Computed values

MgZnSnO4 (Imma)
functional: DFT (LDA)
calculated widest gap in the density of states around EF: 1.490 eV
calculated gap between the highest occupied and lowest unoccupied levels: 1.490 eV

Pt3NiAl4 (P4/mmm)
functional: DFT-r2SCAN
unit-cell parameter a: 5.982 Å
length of lattice vector c: 3.080 Å
density: 11.33 g/cm^3
⟨dNN⟩: 2.583 Å
mean bond length at the Pt site for 8-fold coordination: 2.640 Å

PbSnSTe(0 1 0) surface (Cm), thickness t = 6.4 Å
functional: DFT-r2SCAN
surface energy σ: 0.36 J/m^2

Cu2ZnSnS4 (I-42m), Zr substituting for Zn, 1 in 4
functional: DFT-r2SCAN
energy of substitution: -0.48 eV

RhAl3 (P63/mmc), (0001) surface, 11.6 Å film
functional: BLYP
density of states N(E) averaged over approximately EF ± 0.2 eV: 0.525 states/eV per atom

La3GaO(0 1 0) surface (C2/m), thickness t = 8.7 Å
functional: DFT-HSE06
density of states N(E) averaged over approximately EF ± 0.2 eV: 0.646 states/eV per atom

La3ZnN(11-20) surface (R-3c), thickness t = 3.5 Å
functional: DFT-HSE06
workfunction: 2.59 eV

HgZn3STe3 (Amm2), (010) surface, 12.7 Å film
functional: DFT-HSE06
calculated bandgap: 0.99 eV

Cs4BeAsP (R3m)
functional: DFT-r2SCAN
K0: 15 GPa

Ti2NbRu6Al3 (P-3m1), tantalum-for-niobium substitution, 1/4 substitution
functional: BEEF-vdW
density of states N(E) averaged over approximately EF ± 0.4 eV: 0.722 states/eV per atom

Co3IrSb4P4 (P1)
functional: AK13
remark: doubtful
mh* (harmonic average over directions): 0.410 m_0

2H-GaAs, platinum-for-gallium substitution, 4.17% Pt-doped
functional: DFT-HSE06
remark: doubtful: the moment doesn't fit the electron count, so bands are partly filled on this k-mesh
calculated widest gap in the density of states around EF: 0.356 eV
calculated gap between the highest occupied and lowest unoccupied levels: 0.000 eV
net spin magnetic moment per cell: 1.25 μ_B
highest spin moment of any atom: 0.365 μ_B
expt.: GaAs (phase not stated): band gap = 1.5 eV (p-type, from I-V curves on (110) surface, scanning tunneling spectroscopy)

Y2IrRh3Ge4 (C222)
functional: rev-vdW-DF2
density of states N(E) averaged over approximately EF ± 0.4 eV: 0.451 states/eV per atom

NbIrCo2 (P4/mmm), neutral niobium vacancy defect, 32-site supercell, all Δμ = 0 relative to the elemental phases
functional: mBEEF
remark: doubtful: it includes the strain energy of another functional's geometry
energy of formation: 4.93 eV

Cu3AgSb4S8 (Pm)
functional: DFT-PBEsol
calculated bandgap: 0.66 eV

stannite-type Cu2CdSnSe4, titanium-for-copper substitution, 1/10 substitution
functional: DFT-r2SCAN
remark: doubtful: the moment doesn't fit the electron count, so bands are partly filled on this k-mesh
net spin magnetic moment per cell: 1.753 μ_B
highest spin moment of any atom: 1.349 μ_B

Sr2CaPt6PdB2 (C2/m), aluminum-for-platinum substitution, 1/18 substitution
functional: DFT-HSE06
remark: doubtful: it includes the strain energy of another functional's geometry
energy of substitution: 0.89 eV

BaPdBiSb (P2_1/m), neutral barium vacancy defect, 32-site supercell
functional: DFT-HSE06
density of states N(E) averaged over approximately EF ± 0.4 eV: 0.337 states/eV per atom

K3Ta2PbO9 (P-3m1), neutral O vacancy (next to 2 Ta), 30-atom cell, from the pure elements
functional: DFT-r2SCAN
energy of formation: 0.20 eV

Cu5Al(10-10) surface (P-62m), thickness t = 3.8 Å
functional: r²SCAN+D4
surface energy σ: 2.09 J/m^2

AgTl2CrCl6(0 1 0) surface (C2/m), thickness t = 10.3 Å
functional: PET-OMat-S (machine-learned potential)
surface energy σ: 0.12 J/m^2

CrCo3Te4Br4 (P1)
functional: optB88-vdW
highest spin moment of any atom: 3.044 μ_B

In3Se2S2 (C2/m)
functional: DFT-r2SCAN
minimum distance between any two atoms: 2.661 Å

MgLa2CBi (P4/mmm), tin-for-magnesium substitution, 1/6 substitution
functional: DFT-PBEsol
density of states N(E) averaged over approximately EF ± 0.4 eV: 0.453 states/eV per atom